Simulation summary

DFT-HSE06 run on Ba2CuO3 (No. 71), (101) facet, Ba-terminated, with O beneath, from the bulk band edges (remark: The ionisation energy lies outside the usual range, so it may be wrong) finished: valence band maximum below the vacuum level = 2.44 eV
DFT-r2SCAN run on alpha-Mg2V2O7 (No. 14), (10-1) facet, O-terminated, with O, O and MgV beneath, from the bulk band edges finished: valence band maximum below the vacuum level = 8.25 eV
DFT-HSE06 run on SrRh2O4 (Pmmn), (001) surface, ending in half a plane of Rh over Sr, from the bulk band edges finished: valence band maximum below the vacuum level = 4.55 eV
DFT-HSE06 run on Be2SeS (No. 122), (103) facet, terminated by a half-occupied layer of Be, with S beneath, from the bulk band edges finished: valence band maximum below the vacuum level = 6.88 eV